DFT results

HfO2 (Pca21), Mg on Hf's site by r2SCAN with HSE06 band edges (remark: further charges may be stable) -> (2−/0) thermodynamic transition level above the valence band edge 1.21 eV, (2−/0) thermodynamic transition level below the conduction band edge 4.88 eV
α-alumina (No. 167), tantalum substitutional on aluminum (Ta<sub>Al</sub>) by HSE -> (+/2+) thermodynamic transition level above the valence band edge 4.37 eV, (+/2+) thermodynamic transition level below the conduction band edge 3.73 eV, (0/+) thermodynamic transition level above the valence band edge 5.48 eV, (0/+) thermodynamic transition level below the conduction band edge 2.61 eV, (−/0) thermodynamic transition level above the valence band edge 6.76 eV, (−/0) thermodynamic transition level below the conduction band edge 1.34 eV
Sc2CF2 (P-3m1), interstitial F by r2SCAN+rVV10 with HSE06 band edges (remark: further charges may be stable) -> (−/3+) thermodynamic transition level above the valence band edge 0.53 eV, (−/3+) thermodynamic transition level below the conduction band edge 1.32 eV
yttrium sulfide (No. 62), chlorine substitutional on sulfur (Cl<sub>S</sub>), Wyckoff 4c, x = 0.27, y = 0.25, z = 0.19 by r2SCAN with HSE06 band edges (remark: Its formation energy is below zero at every Fermi level, so either the crystal takes up this defect in bulk, or a competing phase that would limit it isn't listed) -> (0/+) thermodynamic transition level above the valence band edge 1.43 eV, (0/+) thermodynamic transition level below the conduction band edge 0.02 eV
molybdenum disulfide (No. 194), tantalum substitutional on molybdenum (Ta<sub>Mo</sub>) by HSE (remark: The perfect crystal gains by a distortion that a defect or a carrier set off in another calculation, so it is probably unstable at 0 K, and these numbers are for the undistorted form) -> (−/0) thermodynamic transition level above the valence band edge 0.44 eV, (−/0) thermodynamic transition level below the conduction band edge 1.30 eV
ordered In<sub>0.75</sub>Ga<sub>0.25</sub>P (No. 215), gallium-site vacancy (V<sub>Ga</sub>) by r2SCAN with HSE06 band edges -> (+/3+) thermodynamic transition level above the valence band edge 0.23 eV, (+/3+) thermodynamic transition level below the conduction band edge 1.34 eV, (3−/+) thermodynamic transition level above the valence band edge 1.04 eV, (3−/+) thermodynamic transition level below the conduction band edge 0.53 eV
AlTlGeS<sub>3</sub> (No. 11), antisite sulfur on the aluminum sublattice (S<sub>Al</sub>) by r2SCAN with HSE06 band edges -> (−/0) thermodynamic transition level above the valence band edge 0.01 eV, (−/0) thermodynamic transition level below the conduction band edge 1.10 eV
IGZO (No. 10), fluorine–tin complex (F<sub>i</sub>–Sn<sub>Ga</sub>), atomically ordered alloy by r²SCAN -> (0/+) thermodynamic transition level above the valence band edge -0.18 eV